Crystal  Symmetry  Case  observed  Functional  Remark  Result
tetragonal KCoO2  I-4  -  -  PBEsol+U  -  largest on-site spin moment 2.800 μB
Li4TlCrO4  Fmm2  -  -  r²SCAN  -  largest on-site spin moment 2.870 μB
hexagonal YVSi3  P63/mmc  -  -  PBE  -  largest on-site spin moment 0.000 μB
rhombohedral Mn2Co4SnSb  R-3m  -  -  LDA  -  largest on-site spin moment 3.090 μB
VSeTe  -  sheet, -0.5% biaxial strain in its plane  -  AM05  -  largest on-site spin moment 1.192 μB
magnesiochromite (magnesium chromite)  -  -2.4% uniaxial strain parallel to [111]  unstrained MgCr2O4 (Fd-3m): ordered moment = 2.63 μB (for Cr, 4.2 K)  BLYP  not the ground state  largest on-site spin moment 2.769 μB
hexagonal Gd2IrSi3  P6/mmm  -  -  PBE+U  -  largest on-site spin moment 6.920 μB
orthorhombic FeCoPtNi  Pmmm  -1.5% uniaxial strain parallel to [010]  -  PBEsol  -  largest on-site spin moment 2.838 μB; strain-induced change in total energy 1.556 meV/atom; uniaxial stress (tension positive) -2.602 GPa